DFT results

crystal & system & method & remark & shortest bond length Ge-Si [Å] & longest bond length Ge-Si [Å] & bond length Ge-B (to the adsorbate) [Å] \\
\hline
pristine Si$_{0.5}$Ge$_{0.5}$(100) with buckled dimers in a p(2×2) arrangement & surface Ge atom (bonded to 3 Si, and to B of the adsorbate; 0.4 Å below the adsorbate-free surface's top heavy atom) beside reacted BF3 (split into BF2 (on Ge) and F (on Si)), adsorption density 0.82 nm⁻² & r2SCAN+rVV10 & one random arrangement of the alloy; other products may be lower & 2.40 & 2.46 & 2.06 \\